Computed values

- Si(111)–CH<sub>3</sub> (one Si–CH<sub>3</sub> bond on each surface Si): PBEsol ΔSCF on r2SCAN+rVV10 geometries binding energy E<sub>b</sub> of the 2p3/2 level of interior silicon approximately 5 Å deep (with respect to the vacuum level, aligned to one measured peak) 103.20 eV
- CH<sub>3</sub>-terminated α-cristobalite SiO<sub>2</sub>(101) (4.9 Si-CH<sub>3</sub>/nm²), surface Si atom (bonded to 3 O and C; 1.7 Å below the surface's top heavy atom; one of 4 alike): PBEsol ΔSCF on r2SCAN+rVV10 geometries (remark: its lab check passed, but had no case like this) Si 2p3/2 core-electron binding energy (CEBE) relative to vacuum after calibration to a single measured line 106.88 eV, E<sub>B</sub>(Si 2p3/2) − E<sub>B</sub>(substrate Si 2p3/2) -0.34 eV